Relaxed structures from a DFT study of these cases:
- an O vacancy with added 2 H near the interface of amorphous Al2O3 on monolayer WSe2
- an O vacancy near the interface of amorphous Al2O3 on monolayer WSe2

They can include metastable forms and reference structures, such as a clean host or a free molecule. Learned potentials proposed many of the starting structures, and made any amorphous part.

A periodic cell (Al64H10O99Se32W16), relaxed in r2SCAN+rVV10:
221
Lattice="13.1978 0 0 0 11.4296 0 0 0 19.3007" pbc="T T T"
Se 1.086 1.256 1.536
Se 4.373 1.268 1.491
Se 7.681 1.269 1.485
Se 2.714 4.113 1.494
Se 6.016 4.123 1.478
Se 9.318 4.137 1.528
Se 12.614 4.136 1.545
Se 1.068 6.98 1.498
Se 4.378 6.961 1.457
Se 7.687 6.975 1.479
Se 10.974 6.987 1.504
Se 2.715 9.849 1.469
Se 6.03 9.844 1.461
Se 9.324 9.845 1.486
Se 12.621 9.861 1.489
Se 10.959 1.251 1.55
W 7.662 3.18 3.149
W 2.74 6.02 3.147
W 6.026 6.028 3.143
W 1.073 8.899 3.146
W 4.375 8.873 3.108
W 7.669 8.884 3.144
W 2.736 0.312 3.167
W 6.027 0.315 3.151
W 9.301 0.305 3.185
W 12.626 0.31 3.194
W 1.083 3.169 3.191
W 4.371 3.174 3.16
W 10.958 3.17 3.192
W 9.324 6.037 3.174
W 12.613 6.039 3.181
W 10.979 8.887 3.151
Se 4.386 1.267 4.829
Se 7.653 1.291 4.824
Se 2.735 4.129 4.843
Se 6.019 4.133 4.823
Se 9.299 4.122 4.839
Se 1.092 6.988 4.795
Se 4.387 6.985 4.799
Se 7.66 6.989 4.824
Se 10.968 6.998 4.846
Se 2.748 9.82 4.798
Se 6.001 9.827 4.788
Se 9.318 9.81 4.811
Se 12.622 9.828 4.836
Se 1.088 1.258 4.85
Se 10.95 1.259 4.856
Se 12.619 4.126 4.855
H 7.655 10.872 6.394
H 1.101 7.429 7.025
H 1.741 10.667 7.005
H 9.439 6.067 7.472
O 12.403 0.495 7.705
O 1.432 10.319 7.849
O 6.785 9.087 7.938
O 9.701 10.676 7.855
O 1.388 2.302 7.991
O 9.305 5.251 7.962
O 1.018 7.48 7.997
H 7.213 8.209 7.998
Al 7.868 10.65 7.973
H 9.17 1.513 8.076
O 4.002 7.367 8.13
Al 10.691 0.794 8.213
O 6.689 6.006 8.221
O 6.914 3.279 8.3
O 4.25 1.779 8.443
O 11.368 2.735 8.426
O 11.89 5.712 8.412
O 11.876 8.92 8.431
O 6.792 0.538 8.537
Al 12.993 2.032 8.517
O 4.199 4.588 8.587
Al 5.102 8.765 8.557
O 4.211 10.255 8.646
Al 12.89 10.415 8.562
Al 12.54 7.254 8.737
Al 5.241 3.202 8.772
Al 10.706 4.468 8.886
Al 7.781 4.815 8.852
Al 5.163 6.171 8.96
Al 2.467 7.254 9.001
Al 5.106 0.324 9.054
Al 2.581 1.922 9.134
Al 7.974 2.084 9.078
Al 10.32 9.654 9.196
Al 2.34 10.208 9.416
O 9.133 3.507 9.553
O 11.309 11.136 9.72
O 2.071 5.783 9.849
O 5.668 7.825 9.889
O 9.72 8.145 9.863
O 0.598 9.999 10.04
O 2.607 0.392 10.072
O 8.464 10.341 10.053
Al 3.349 4.588 10.211
O 2.739 8.574 10.199
O 13.123 1.674 10.295
O 2.405 3.092 10.5
O 13.043 7.302 10.487
O 5.303 3.157 10.566
O 7.716 1.612 10.733
O 7.46 4.888 10.695
O 10.486 5.328 10.684
O 4.721 5.702 10.704
O 5.043 0.469 10.792
Al 0.796 5.887 11.146
Al 8.465 8.831 11.124
Al 11.9 0.65 11.221
Al 9.071 4.248 11.272
O 13.118 4.328 11.291
Al 10.612 7.14 11.263
Al 13.037 9.133 11.4
Al 8.501 0.128 11.471
Al 6.086 1.687 11.595
Al 0.826 2.7 11.558
Al 5.882 4.577 11.624
Al 5.642 7.565 11.577
Al 3.439 0.482 11.711
O 10.165 0.776 11.748
O 11.319 8.779 11.759
O 8.979 7.314 11.957
Al 2.864 8.534 12.004
O 6.807 8.832 11.994
O 10.309 3.314 12.195
Al 11.573 4.584 12.2
O 12.564 10.733 12.291
O 3.486 10.216 12.42
O 1.896 6.062 12.465
O 8.959 9.952 12.527
O 6.987 0.266 12.6
O 1.784 0.88 12.597
O 1.178 8.718 12.553
O 12.469 1.739 12.711
O 6.517 3.152 12.718
O 6.322 6.24 12.657
O 11.56 6.352 12.66
O 4.25 7.664 12.666
O 4.213 1.751 12.844
O 1.688 3.341 13.105
O 4.416 4.627 13.077
Al 10.713 9.887 13.127
O 8.631 4.977 13.157
Al 8.001 6.616 13.158
Al 10.468 1.782 13.289
Al 0.237 0.388 13.53
Al 7.278 9.562 13.599
Al 2.511 4.991 13.728
O 8.627 2.072 13.842
Al 4.89 6.327 13.836
Al 2.647 1.834 13.939
O 12.097 4.169 13.853
Al 5.108 3.079 13.968
Al 7.878 3.657 14.002
O 10.703 11.377 14.122
Al 7.41 0.868 14.188
Al 3.834 10.242 14.157
Al 11.692 6.943 14.303
O 7.767 7.912 14.343
Al 1.063 8.844 14.303
Al 0.361 3.427 14.404
O 10.862 8.563 14.41
O 5.472 9.839 14.632
O 0.396 10.424 14.749
O 3.441 6.078 14.847
O 7.831 10.737 14.84
O 3.229 0.323 14.902
O 0.853 1.748 14.902
O 6.438 4.19 14.919
O 2.762 8.97 14.867
O 6.04 1.672 14.977
O 10.876 2.198 15.035
O 3.564 3.068 14.996
O 0.1 7.517 14.968
O 1.294 4.793 15.061
Al 11.097 3.943 15.349
O 10.973 5.823 15.486
O 5.721 6.836 15.478
Al 10.546 0.529 15.803
O 9.248 4.058 15.886
Al 7.441 7.521 16.092
Al 10.459 8.826 16.154
O 12.687 3.502 16.264
Al 4.27 6.307 16.366
Al 5.667 10.028 16.414
O 8.854 1.076 16.461
O 9.287 7.592 16.525
O 12.161 0.414 16.594
Al 6.5 4.583 16.62
O 9.831 10.355 16.603
Al 0.101 10.458 16.581
Al 8.136 10.782 16.594
Al 3.12 0.389 16.675
Al 0.212 1.751 16.707
Al 0.774 4.698 16.734
Al 9.526 5.827 16.673
Al 2.919 8.836 16.688
Al 5.979 1.638 16.751
Al 3.506 3.35 16.752
Al 0.082 7.688 16.798
O 7.071 9.089 16.848
O 7.649 5.867 16.913
O 12.048 8.948 16.917
Al 8.85 2.708 17.024
O 4.719 4.676 17.032
O 1.238 9.049 17.046
O 3.971 10.252 16.987
O 6.491 0.024 17.126
O 1.42 0.376 17.12
O 4.226 1.746 17.2
O 7.044 2.987 17.303
O 1.891 3.472 17.36
O 3.603 7.464 17.389
O 0.255 6.145 17.499
O 10.393 5.386 18.141
O 10.156 2.791 18.178
H 11.308 5.7 18.167
H 11.695 2.279 18.341
H 10.343 3.754 18.344
O 12.694 2.095 18.424
H 13.064 2.842 18.921

A periodic cell (Al64H10O99Se32W16, charge +1, net moment 1 μB), relaxed in r2SCAN+rVV10:
221
Lattice="13.1978 0 0 0 11.4296 0 0 0 19.3007" pbc="T T T"
Se 1.521 1.288 1.486
Se 4.814 1.295 1.478
Se 8.109 1.306 1.493
Se 3.159 4.137 1.49
Se 6.47 4.14 1.51
Se 13.048 4.157 1.536
Se 1.511 6.99 1.486
Se 4.822 6.983 1.474
Se 8.122 6.983 1.488
Se 11.402 6.992 1.498
Se 3.164 9.857 1.462
Se 6.461 9.861 1.462
Se 9.755 9.866 1.488
Se 13.062 9.861 1.455
Se 11.372 1.278 1.553
Se 9.74 4.152 1.57
W 3.169 0.33 3.141
W 6.458 0.339 3.14
W 13.078 0.32 3.137
W 1.515 8.912 3.13
W 4.813 8.899 3.128
W 8.094 8.895 3.137
W 11.43 8.9 3.139
W 9.724 0.344 3.179
W 1.518 3.185 3.173
W 4.807 3.19 3.163
W 8.1 3.183 3.206
W 11.398 3.2 3.203
W 3.176 6.041 3.152
W 6.465 6.05 3.166
W 9.761 6.062 3.191
W 13.052 6.061 3.173
Se 1.523 1.269 4.821
Se 4.809 1.277 4.819
Se 11.393 1.284 4.822
Se 3.162 4.142 4.836
Se 6.439 4.153 4.847
Se 1.526 7.012 4.797
Se 4.816 7.008 4.816
Se 8.097 7.016 4.839
Se 11.419 7.021 4.845
Se 9.763 9.835 4.769
Se 3.169 9.851 4.8
Se 6.449 9.867 4.789
Se 13.067 9.852 4.805
Se 8.084 1.276 4.864
Se 9.752 4.14 4.88
Se 13.074 4.152 4.852
H 9.333 9.925 6.86
H 1.046 7.564 7.008
H 1.374 11.179 7.103
Al 10.661 1.782 7.311
H 9.179 6.176 7.432
O 12.052 0.744 7.789
O 6.475 8.928 7.849
O 9.099 10.081 7.8
O 1.121 10.607 7.838
H 6.832 8.005 7.881
O 1.22 2.325 8.01
O 9.129 5.382 7.971
O 0.922 7.639 7.974
O 3.804 7.291 8.111
H 9.152 1.328 8.155
O 11.39 3.177 8.204
O 6.521 6.043 8.22
O 11.724 9.027 8.236
O 6.413 0.21 8.302
O 6.86 3.247 8.318
O 11.728 5.962 8.304
O 4.084 1.782 8.409
Al 4.792 8.726 8.549
Al 7.466 10.322 8.483
Al 12.836 2.182 8.604
O 4.087 4.536 8.574
O 3.885 10.207 8.575
Al 12.604 10.61 8.618
Al 12.441 7.438 8.683
Al 5.15 3.151 8.76
Al 7.631 4.866 8.844
Al 10.613 4.752 8.864
Al 4.815 0.259 8.987
Al 4.981 6.14 8.951
Al 2.293 7.248 9.019
Al 2.432 1.933 9.127
Al 8.086 2.22 9.11
Al 10.247 9.593 9.131
Al 2.097 10.226 9.352
O 9.124 3.6 9.54
O 1.896 5.758 9.813
O 11.188 10.919 9.813
O 5.434 7.865 9.903
O 2.448 0.393 10.05
O 9.671 8.188 9.961
O 0.418 9.973 9.99
O 8.166 10.279 10.124
Al 3.188 4.569 10.182
O 2.568 8.578 10.185
O 12.901 1.7 10.305
O 2.259 3.078 10.505
O 5.199 3.127 10.542
O 12.883 7.34 10.459
O 7.556 1.522 10.587
O 4.886 0.438 10.732
O 7.35 4.885 10.67
O 10.41 5.41 10.662
O 4.568 5.668 10.683
Al 0.642 5.907 11.134
Al 11.701 0.606 11.191
Al 8.401 8.802 11.218
O 12.998 4.325 11.278
Al 8.995 4.352 11.284
Al 10.579 7.168 11.318
Al 12.909 9.185 11.421
Al 8.358 0.13 11.489
Al 5.946 1.662 11.526
Al 0.679 2.666 11.602
Al 5.742 4.564 11.605
Al 5.515 7.588 11.584
Al 3.295 0.478 11.684
O 9.999 0.816 11.734
O 11.252 8.754 11.906
O 8.917 7.288 12.013
Al 2.733 8.538 11.987
O 6.719 8.798 12.031
O 10.197 3.356 12.177
Al 11.493 4.575 12.232
O 12.463 10.771 12.279
O 1.768 6.078 12.435
O 3.354 10.222 12.408
O 8.863 9.97 12.539
O 6.856 0.311 12.566
O 1.633 0.924 12.563
O 6.203 6.239 12.628
O 1.056 8.736 12.551
O 12.318 1.754 12.712
O 6.399 3.132 12.674
O 11.496 6.331 12.691
O 4.123 7.668 12.661
O 4.084 1.744 12.81
O 1.56 3.362 13.114
O 4.307 4.618 13.056
O 8.503 4.97 13.13
Al 7.874 6.61 13.173
Al 10.589 9.865 13.201
Al 10.367 1.808 13.284
Al 0.09 0.405 13.529
Al 2.375 5.013 13.714
Al 7.122 9.519 13.658
O 8.518 2.075 13.824
Al 4.776 6.315 13.823
Al 2.526 1.84 13.922
Al 4.984 3.063 13.94
Al 7.728 3.636 13.928
O 11.985 4.154 13.877
Al 3.717 10.238 14.141
O 10.608 11.386 14.127
Al 7.293 0.874 14.168
Al 11.587 6.953 14.332
Al 0.945 8.858 14.302
Al 0.256 3.443 14.436
O 7.662 7.893 14.37
O 10.727 8.553 14.476
O 5.364 9.825 14.613
O 0.27 10.435 14.748
O 3.33 6.075 14.831
O 7.712 10.742 14.822
O 3.113 0.323 14.874
O 0.739 1.752 14.895
O 6.332 4.184 14.886
O 2.647 8.973 14.859
O 5.921 1.67 14.955
O 10.76 2.205 15.042
O 3.451 3.059 14.981
O 13.189 7.536 14.985
O 1.179 4.822 15.068
Al 10.989 3.946 15.379
O 10.875 5.83 15.51
O 5.615 6.822 15.463
Al 10.439 0.541 15.81
O 9.174 4.072 15.941
Al 7.337 7.507 16.121
Al 10.346 8.821 16.217
O 12.595 3.505 16.276
O 8.737 1.081 16.445
Al 4.163 6.301 16.352
Al 5.554 10.026 16.406
Al 3.013 0.39 16.65
O 12.052 0.424 16.611
Al 6.399 4.575 16.592
O 9.172 7.589 16.582
O 9.715 10.364 16.611
Al 13.19 10.464 16.587
Al 8.023 10.794 16.581
Al 5.869 1.64 16.732
Al 0.114 1.747 16.694
Al 3.406 3.352 16.738
Al 0.677 4.717 16.749
Al 9.429 5.822 16.708
Al 2.812 8.833 16.677
Al 13.176 7.7 16.817
O 6.957 9.09 16.837
O 7.537 5.857 16.922
Al 8.751 2.707 17.035
O 4.622 4.671 17.009
O 11.944 8.959 16.956
O 1.137 9.06 17.049
O 3.863 10.253 16.963
O 6.378 0.025 17.109
O 1.319 0.377 17.104
O 4.117 1.743 17.184
O 6.936 2.982 17.285
O 1.807 3.504 17.369
O 3.504 7.464 17.377
O 0.155 6.159 17.522
O 10.061 2.76 18.194
O 10.309 5.398 18.173
H 11.223 5.716 18.186
O 12.689 2.112 18.432
H 11.694 2.28 18.381
H 10.257 3.72 18.351
H 13.084 2.871 18.893

A periodic cell (Al64H10O99Se32W16, charge +2), relaxed in r2SCAN+rVV10:
221
Lattice="13.1978 0 0 0 11.4296 0 0 0 19.3007" pbc="T T T"
Se 4.335 1.437 1.498
Se 7.644 1.445 1.493
Se 2.684 4.28 1.5
Se 5.992 4.282 1.498
Se 9.276 4.3 1.539
Se 12.588 4.3 1.536
Se 4.348 7.136 1.468
Se 7.65 7.136 1.47
Se 1.043 7.155 1.498
Se 10.942 7.157 1.496
Se 2.692 10.016 1.485
Se 5.987 10.014 1.462
Se 9.295 10.022 1.496
Se 12.601 10.04 1.498
Se 1.063 1.417 1.558
Se 10.943 1.431 1.6
W 4.349 9.045 3.132
W 7.621 9.04 3.13
W 2.714 0.475 3.187
W 5.991 0.485 3.152
W 9.248 0.491 3.189
W 12.62 0.469 3.225
W 1.051 3.341 3.2
W 4.338 3.34 3.171
W 7.631 3.335 3.185
W 10.933 3.379 3.206
W 2.711 6.189 3.152
W 5.997 6.196 3.151
W 9.289 6.213 3.174
W 12.585 6.208 3.175
W 1.048 9.069 3.159
W 10.966 9.055 3.156
Se 4.358 1.436 4.84
Se 5.979 4.304 4.838
Se 1.063 7.153 4.796
Se 4.356 7.15 4.809
Se 7.627 7.159 4.824
Se 10.941 7.163 4.844
Se 2.72 9.983 4.823
Se 5.982 10.005 4.798
Se 9.276 9.976 4.762
Se 1.077 1.434 4.87
Se 7.601 1.435 4.855
Se 10.908 1.458 4.853
Se 2.704 4.301 4.851
Se 9.264 4.313 4.855
Se 12.605 4.319 4.864
Se 12.602 9.982 4.853
H 9.416 9.903 6.879
H 1.142 7.554 7.022
H 1.519 11.106 7.095
Al 10.84 1.678 7.356
H 9.349 6.193 7.498
O 12.225 0.682 7.74
O 6.613 8.912 7.832
O 9.249 10.082 7.827
O 1.261 10.547 7.837
H 9.263 1.401 7.874
H 6.966 7.987 7.867
O 1.382 2.289 7.998
O 9.272 5.371 7.99
O 1.052 7.601 7.994
O 11.522 3.111 8.143
O 3.939 7.266 8.117
O 6.648 6.023 8.2
O 11.859 8.966 8.248
O 6.595 0.211 8.302
O 6.988 3.24 8.279
O 11.879 5.893 8.293
O 4.233 1.75 8.398
Al 7.602 10.282 8.505
Al 13.002 2.142 8.586
O 4.211 4.512 8.572
Al 4.931 8.696 8.554
O 4.042 10.187 8.564
Al 12.753 10.541 8.615
Al 5.278 3.133 8.745
Al 12.576 7.374 8.697
Al 7.758 4.857 8.829
Al 10.747 4.704 8.866
Al 5.113 6.112 8.946
Al 4.975 0.236 8.976
Al 2.43 7.219 9.026
Al 2.585 1.9 9.131
Al 8.186 2.203 9.07
Al 10.392 9.545 9.145
Al 2.243 10.191 9.358
O 9.281 3.526 9.505
O 2.028 5.73 9.818
O 11.327 10.902 9.78
O 5.59 7.835 9.898
O 2.586 0.359 10.048
O 9.799 8.141 9.963
O 0.559 9.922 9.99
O 8.293 10.231 10.137
Al 3.317 4.545 10.191
O 2.722 8.552 10.185
O 13.034 1.663 10.282
O 7.72 1.47 10.543
O 2.4 3.044 10.504
O 5.359 3.089 10.522
O 13 7.285 10.469
O 7.5 4.834 10.647
O 5.031 0.407 10.72
O 10.54 5.36 10.651
O 4.713 5.636 10.677
Al 0.771 5.859 11.141
Al 11.846 0.566 11.188
Al 8.529 8.754 11.231
Al 9.135 4.297 11.276
O 13.127 4.276 11.272
Al 10.715 7.122 11.322
Al 13.049 9.143 11.428
Al 8.502 0.083 11.491
Al 6.101 1.625 11.505
Al 0.812 2.618 11.607
Al 5.884 4.523 11.6
Al 5.651 7.54 11.58
Al 3.437 0.443 11.684
O 10.141 0.766 11.725
O 11.385 8.718 11.902
O 9.054 7.242 12.018
Al 2.877 8.509 11.991
O 6.85 8.752 12.045
O 10.335 3.303 12.165
Al 11.629 4.524 12.235
O 12.615 10.734 12.264
O 1.9 6.017 12.436
O 3.497 10.188 12.41
O 6.997 0.295 12.54
O 1.197 8.685 12.55
O 8.995 9.926 12.543
O 1.765 0.884 12.558
O 6.344 6.188 12.62
O 12.457 1.713 12.696
O 6.541 3.088 12.657
O 11.623 6.281 12.692
O 4.259 7.621 12.656
O 4.213 1.704 12.808
O 4.446 4.57 13.041
O 1.686 3.316 13.118
O 8.641 4.916 13.118
Al 8.013 6.557 13.177
Al 10.71 9.81 13.209
Al 10.502 1.758 13.279
Al 0.223 0.361 13.53
Al 2.502 4.959 13.719
Al 7.242 9.452 13.68
O 8.653 2.027 13.823
Al 4.91 6.262 13.817
Al 2.653 1.796 13.922
Al 5.112 3.015 13.927
Al 7.859 3.587 13.92
O 12.115 4.108 13.881
Al 3.846 10.2 14.147
O 10.747 11.34 14.117
Al 7.418 0.83 14.153
Al 11.716 6.899 14.337
Al 1.076 8.809 14.302
Al 0.384 3.393 14.444
O 7.796 7.835 14.38
O 10.851 8.497 14.477
O 5.49 9.776 14.621
O 0.397 10.386 14.746
O 3.461 6.027 14.82
O 7.836 10.702 14.812
O 3.233 0.281 14.88
O 6.046 1.626 14.941
O 0.857 1.701 14.9
O 6.464 4.138 14.874
O 2.777 8.93 14.857
O 10.893 2.156 15.037
O 3.578 3.022 14.972
O 0.12 7.486 14.985
O 1.309 4.77 15.078
Al 11.114 3.898 15.379
O 11.004 5.782 15.52
O 5.748 6.762 15.465
Al 10.563 0.49 15.802
O 9.31 4.022 15.953
Al 7.466 7.454 16.133
Al 10.47 8.767 16.219
O 12.714 3.46 16.285
Al 4.285 6.255 16.345
Al 5.674 9.98 16.417
O 8.871 1.038 16.455
O 12.168 0.371 16.61
Al 6.513 4.535 16.581
O 9.299 7.537 16.598
O 9.836 10.313 16.594
Al 0.113 10.416 16.585
Al 8.147 10.752 16.574
Al 3.124 0.348 16.657
Al 5.984 1.595 16.718
Al 0.216 1.705 16.716
Al 3.52 3.304 16.73
Al 9.56 5.77 16.723
Al 2.935 8.79 16.674
Al 0.8 4.667 16.755
Al 0.105 7.651 16.817
O 7.082 9.045 16.837
O 7.665 5.803 16.932
Al 8.855 2.665 17.041
O 4.735 4.624 17.004
O 12.067 8.908 16.959
O 1.261 9.015 17.049
O 3.981 10.211 16.971
O 1.429 0.34 17.124
O 6.501 11.413 17.104
O 4.236 1.698 17.177
O 7.044 2.939 17.277
O 1.918 3.438 17.371
O 3.628 7.419 17.37
O 0.28 6.11 17.528
O 10.444 5.355 18.198
H 11.368 5.647 18.178
O 10.114 2.746 18.255
O 12.677 2.071 18.441
H 11.677 2.239 18.35
H 10.325 3.709 18.396
H 13.035 2.854 18.885

A periodic cell (Al64H10O99Se32W16, charge +2), relaxed in r2SCAN+rVV10:
221
Lattice="13.1978 0 0 0 11.4296 0 0 0 19.3007" pbc="T T T"
Se 4.292 1.645 1.52
Se 7.609 1.651 1.512
Se 2.64 4.487 1.522
Se 5.95 4.488 1.513
Se 4.304 7.344 1.491
Se 7.609 7.34 1.488
Se 10.907 7.35 1.504
Se 1 7.358 1.523
Se 2.649 10.222 1.51
Se 5.947 10.22 1.48
Se 9.26 10.228 1.512
Se 12.561 10.244 1.522
Se 1.024 1.622 1.597
Se 10.907 1.632 1.601
Se 9.241 4.488 1.554
Se 12.55 4.483 1.552
W 7.585 9.249 3.145
W 2.675 0.678 3.214
W 5.954 0.694 3.166
W 9.235 0.708 3.204
W 12.554 0.682 3.248
W 1.012 3.547 3.227
W 4.298 3.549 3.189
W 7.589 3.542 3.2
W 10.894 3.553 3.228
W 2.668 6.394 3.175
W 5.956 6.4 3.166
W 9.255 6.409 3.182
W 12.54 6.4 3.191
W 10.925 9.249 3.168
W 1.006 9.274 3.184
W 4.308 9.255 3.153
Se 1.014 7.354 4.819
Se 4.317 7.36 4.826
Se 7.597 7.359 4.83
Se 2.677 10.189 4.849
Se 5.947 10.219 4.808
Se 9.244 10.198 4.774
Se 1.024 1.634 4.89
Se 4.323 1.645 4.859
Se 7.577 1.64 4.865
Se 10.869 1.658 4.911
Se 2.666 4.507 4.874
Se 5.94 4.509 4.855
Se 9.229 4.511 4.867
Se 12.554 4.51 4.885
Se 10.899 7.358 4.856
Se 12.55 10.19 4.87
H 9.455 9.74 6.84
H 1.263 7.596 7.061
H 1.437 11.276 7.167
H 6.954 8.093 7.442
O 6.529 8.945 7.659
O 9.207 9.663 7.784
H 9.179 0.689 7.932
O 11.963 0.831 7.941
H 9.218 6.176 7.901
O 1.18 10.679 7.88
Al 10.463 1.899 8.045
O 1.348 2.224 8.021
O 1.205 7.68 8.037
O 9.357 5.254 8.143
O 4.018 7.157 8.125
O 6.77 2.944 8.162
O 6.743 5.637 8.205
O 11.997 6.097 8.213
O 11.905 9.037 8.222
O 6.637 0.154 8.323
O 4.157 1.638 8.393
O 11.608 3.281 8.417
Al 7.632 10.148 8.439
Al 4.952 8.613 8.527
O 4.045 10.102 8.545
Al 12.973 2.165 8.635
O 4.144 4.469 8.574
O 9.127 2.851 8.712
Al 5.144 3.062 8.698
Al 7.855 4.376 8.713
Al 12.715 7.529 8.718
Al 12.683 10.647 8.668
Al 7.796 1.62 8.759
Al 10.98 4.905 8.846
Al 5.224 5.976 8.873
Al 4.934 0.156 8.981
Al 2.533 7.127 9.065
Al 10.405 9.465 9.127
Al 2.531 1.81 9.16
Al 2.203 10.121 9.34
O 5.773 7.777 9.797
O 2.129 5.669 9.905
O 11.275 10.817 9.871
O 9.881 8.061 9.985
O 0.531 9.857 9.985
O 2.58 0.265 10.071
O 8.292 10.123 10.083
O 2.769 8.501 10.194
O 13.063 1.582 10.326
Al 3.43 4.444 10.27
O 7.646 1.352 10.485
O 2.414 2.966 10.53
O 5.252 3.072 10.495
O 13.05 7.248 10.495
O 7.685 4.476 10.582
O 10.562 5.253 10.616
O 4.869 5.613 10.645
O 5.025 0.347 10.713
Al 11.833 0.52 11.238
Al 0.827 5.813 11.162
Al 8.538 8.658 11.201
O 13.181 4.22 11.268
Al 10.758 7.066 11.32
Al 8.491 0.023 11.439
Al 6.107 1.561 11.496
Al 9.16 4.416 11.536
Al 5.671 7.386 11.477
Al 13.064 9.099 11.456
Al 0.868 2.543 11.62
Al 5.995 4.4 11.563
Al 3.434 0.379 11.693
O 10.111 0.748 11.733
O 9.054 7.104 11.966
Al 2.91 8.466 12.003
O 6.868 8.619 12.028
O 11.423 8.627 11.962
O 10.344 3.291 12.206
Al 11.713 4.428 12.248
O 12.601 10.676 12.297
O 3.509 10.14 12.432
O 7.006 0.186 12.537
O 1.879 5.986 12.507
O 9.012 9.846 12.492
O 1.747 0.844 12.568
O 6.517 2.99 12.635
O 6.392 6.072 12.576
O 4.301 7.539 12.589
O 1.225 8.654 12.558
O 12.417 1.649 12.731
O 11.606 6.183 12.687
O 4.199 1.628 12.813
O 4.426 4.519 13.01
O 1.7 3.264 13.141
O 8.646 4.93 13.235
Al 7.99 6.576 13.196
Al 10.708 9.753 13.215
Al 10.482 1.689 13.301
Al 0.217 0.315 13.559
Al 7.215 9.452 13.631
Al 2.528 4.901 13.737
O 8.652 1.998 13.829
Al 4.924 6.192 13.766
Al 2.674 1.744 13.93
Al 5.151 2.968 13.904
O 12.169 4.053 13.9
Al 7.412 0.803 14.128
O 10.714 11.285 14.128
Al 8.057 3.607 14.227
Al 3.838 10.163 14.167
Al 11.697 6.839 14.327
Al 1.074 8.75 14.309
O 7.792 7.845 14.377
Al 0.429 3.344 14.482
O 10.829 8.432 14.485
O 5.484 9.739 14.619
O 3.484 6.002 14.791
O 0.393 10.328 14.76
O 7.836 10.67 14.796
O 3.218 0.234 14.9
O 0.861 1.647 14.922
O 6.042 1.57 14.939
O 6.468 4.081 14.882
O 2.778 8.876 14.859
O 3.601 2.98 14.966
O 0.098 7.426 14.983
O 10.885 2.109 15.054
O 1.359 4.71 15.125
Al 11.144 3.834 15.375
O 5.769 6.703 15.434
O 10.944 5.694 15.482
Al 10.553 0.438 15.819
O 9.184 3.924 15.817
Al 7.449 7.425 16.119
Al 10.462 8.728 16.223
O 12.717 3.417 16.296
Al 4.293 6.221 16.314
Al 5.665 9.938 16.417
O 8.862 0.989 16.467
O 12.166 0.325 16.611
Al 6.477 4.496 16.59
O 9.283 7.502 16.583
O 9.825 10.268 16.599
Al 0.107 10.365 16.597
Al 8.133 10.705 16.561
Al 3.112 0.299 16.678
Al 5.963 1.542 16.711
Al 0.224 1.655 16.744
Al 3.51 3.255 16.725
Al 9.525 5.748 16.69
Al 2.933 8.741 16.678
Al 0.807 4.609 16.789
Al 0.095 7.6 16.821
O 7.07 9.003 16.837
O 7.661 5.752 16.909
Al 8.81 2.608 17.047
O 4.71 4.591 16.998
O 12.059 8.859 16.959
O 1.256 8.955 17.044
O 3.973 10.164 16.974
O 1.419 0.279 17.146
O 6.492 11.367 17.099
O 4.224 1.65 17.179
O 7.014 2.896 17.28
O 1.906 3.348 17.381
O 3.648 7.375 17.354
O 0.253 6.056 17.528
O 10.424 5.307 18.133
H 11.349 5.594 18.129
O 10.108 2.762 18.184
H 11.658 2.224 18.336
O 12.649 2.03 18.442
H 10.303 3.724 18.36
H 13.019 2.777 18.935
